Computed values

Formula; Space group; System; Theory; Remark; Result; lab value
Ni3 Pd1 Si4; Pm, no. 6; +2.4% strain applied along the [010] axis; PBE; -; DOS within ~0.2 eV of E_F 0.267 states/eV per atom; -
Cr1 Nb1 Se2; P-6m2, no. 187; -1% (10-10) biaxial strain; RPBE; not the ground state; "DOS within ~0.2 eV of E_F 0.364 states/eV per atom; Fermi-surface average of v_F 3.651 10⁵ m/s; spin polarisation near the Fermi level 35.75 %; maximum atom-resolved spin moment 3.662 Bohr magnetons"; -
Ge2 Ni1 Pd2 Ti1; P-6m2, no. 187; -; PBEsol; -; DOS within ~0.2 eV of E_F 0.709 states/eV per atom; -
cadmium tin phosphide; P3m1, no. 156; +1% strain applied along the [11-20] axis; PBEsol; -; "DOS within ~0.2 eV of E_F 0.165 states/eV per atom; Fermi-surface average of v_F 2.901 10⁵ m/s; strain energy per atom 0.342 meV/atom; uniaxial tensile stress (negative in compression) 0.506 GPa"; -
S3 Se1 Ta1 W1; P3m1, no. 156; -; r2SCAN+rVV10; -; DOS within ~0.2 eV of E_F 0.393 states/eV per atom; -
Ti2Mo2CN; I-4m2; -1.2% biaxial strain in the (100) plane; r2SCAN; -; "DOS within ~0.2 eV of E_F 0.775 states/eV per atom; strain energy per atom 3.621 meV/atom; direction-averaged in-plane stress σ_ip (positive for tension) -3.933 GPa"; -
Nb1 O4 V1; Cmmm, no. 65; (100) biaxial strain, ε_∥ = +1%, ε_⊥ = 0; PBE; -; "DOS within ~0.2 eV of E_F 0.575 states/eV per atom; spin polarisation near the Fermi level 87.35 %; maximum atom-resolved spin moment 1.647 Bohr magnetons; strain energy per atom 2.979 meV/atom; direction-averaged in-plane stress σ_ip (positive for tension) 4.570 GPa"; -
Mo1 Nb1 W2; Pmmm, no. 47; shear strain of +3.38% between the [100] and [001] directions; PBEsol; -; "DOS within ~0.2 eV of E_F 0.425 states/eV per atom; Fermi-surface average of v_F 7.647 10⁵ m/s; strain energy per atom 5.340 meV/atom; shear stress 3.380 GPa"; -
rock salt zirconium carbide; -; -; SCAN; -; DOS within ~0.2 eV of E_F 0.131 states/eV per atom; -
Ca1 Co1 Mn1 P2; I-4m2, no. 119; -; AM05; -; DOS within ~0.2 eV of E_F 0.442 states/eV per atom; -
Pd3 Pt1; Pm-3m, no. 221; in the Fe3Pt lattice; r2SCAN; -; "DOS within ~0.2 eV of E_F 1.524 states/eV per atom; Fermi-surface average of v_F 3.346 10⁵ m/s"; -
vanadium disulfide; P-3m1, no. 164; -; LDA; -; "DOS within ~0.2 eV of E_F 0.714 states/eV per atom; Fermi-surface average of v_F 3.240 10⁵ m/s"; -
Cs1 Hg1 Se1; Cmcm, no. 63; -; PBE; -; DOS within ~0.2 eV of E_F 1.115 states/eV per atom; -
niobium phosphide; Fm-3m, no. 225; -; WC; -; DOS within ~0.2 eV of E_F 0.806 states/eV per atom; -
ordered Ta0.5Nb0.5N; P-3m1, no. 164; +2.4% (0001) biaxial strain; PBE; -; "DOS within ~0.2 eV of E_F 0.241 states/eV per atom; strain energy per atom 26.58 meV/atom; direction-averaged in-plane stress σ_ip (positive for tension) 15.79 GPa"; -
MoWN2; Imm2; -; PBE; -; "DOS within ~0.2 eV of E_F 0.532 states/eV per atom; Fermi-surface average of v_F 5.787 10⁵ m/s"; -
Ag1 Li3; Fm-3m, no. 225; -; PBE; -; "DOS within ~0.2 eV of E_F 0.376 states/eV per atom; Fermi-surface average of v_F 7.585 10⁵ m/s"; -
NbTi3Si2Ge2; Pmmm; +1.5% uniaxial strain along [001], other dimensions held; PBE; -; "DOS within ~0.2 eV of E_F 0.643 states/eV per atom; strain energy per atom 2.544 meV/atom; uniaxial tensile stress (negative in compression) 3.287 GPa"; -
WC-type molybdenum mononitride; -; -; revPBE; -; "DOS within ~0.2 eV of E_F 0.538 states/eV per atom; Fermi-surface average of v_F 6.330 10⁵ m/s"; -
Fe3PtNi4; P4/mmm; -; PBEsol; -; "DOS within ~0.2 eV of E_F 0.761 states/eV per atom; spin polarisation near the Fermi level -55.14 %; maximum atom-resolved spin moment 2.795 Bohr magnetons"; -
Cu1 Ta1; R-3m, no. 166; -; MS2; -; "DOS within ~0.2 eV of E_F 0.750 states/eV per atom; Fermi-surface average of v_F 5.296 10⁵ m/s"; -
C2 Ge2 Si3 Sn1; Pmm2, no. 25; -0.75% strain applied along the [010] axis; TPSS; -; DOS within ~0.2 eV of E_F 0.225 states/eV per atom; -
Be1 Hg2 Zn1; P21, no. 4; -1% strain applied along the [001] axis; PBEsol; -; "DOS within ~0.2 eV of E_F 0.281 states/eV per atom; strain energy per atom 0.214 meV/atom; uniaxial tensile stress (negative in compression) -0.267 GPa"; -
Hf3 P2 S1 Se2; Amm2, no. 38; at 4.5 gigapascals; PBE; doubtful; DOS within ~0.2 eV of E_F 0.170 states/eV per atom; -
MnCoPt3Ni3; P-4m2; -; r2SCAN; -; "DOS within ~0.2 eV of E_F 0.610 states/eV per atom; spin polarisation near the Fermi level -53.53 %; maximum atom-resolved spin moment 3.960 Bohr magnetons"; -
Ni4 Pb1 Zn1; P-6m2, no. 187; -; PBE; doubtful; DOS within ~0.2 eV of E_F 0.679 states/eV per atom; -
Mo1 Ta1 W6; R-3m, no. 166; shear strain of +2.25% between the [0001] and [1-100] directions; PBEsol; -; "DOS within ~0.2 eV of E_F 0.393 states/eV per atom; strain energy per atom 3.832 meV/atom; shear stress 3.459 GPa"; -
Cu; Fm-3m; -; revPBE; -; "DOS within ~0.2 eV of E_F 0.298 states/eV per atom; Fermi-surface average of v_F 10.89 10⁵ m/s; unscreened plasma energy averaged over polarisation directions 9.078 eV; orientationally averaged ρλ figure of merit 6.541 10⁻¹⁶ Ω m²"; plasma energy = 9.3 eV (optical constants)
lanthanum monotelluride; P63mc, no. 186; -; PBEsol; doubtful: it relaxed to a cell whose proportions differ from the given one's by over 8%; "DOS within ~0.2 eV of E_F 1.722 states/eV per atom; Fermi-surface average of v_F 1.794 10⁵ m/s; energy relative to the rock-salt phase 666.2 meV/atom"; -
CoMnP; P-62m; started as Amm2; PBEsol; -; "DOS within ~0.2 eV of E_F 0.605 states/eV per atom; spin polarisation near the Fermi level -19.69 %; maximum atom-resolved spin moment 2.602 Bohr magnetons; E − E(P-62m) 0.17 meV/atom"; -
Co1 Ni1 Pd1; P-6m2, no. 187; -; revTPSS; -; "DOS within ~0.2 eV of E_F 1.123 states/eV per atom; Fermi-surface average of v_F 2.486 10⁵ m/s; spin polarisation near the Fermi level -75.20 %; maximum atom-resolved spin moment 2.015 Bohr magnetons"; -
hcp Fe; P63/mmc; +0.5% biaxial strain in the (0001) plane; optB88-vdW; -; "DOS within ~0.2 eV of E_F 1.248 states/eV per atom; Fermi-surface average of v_F 3.644 10⁵ m/s; strain energy per atom 1.232 meV/atom; direction-averaged in-plane stress σ_ip (positive for tension) 2.883 GPa"; -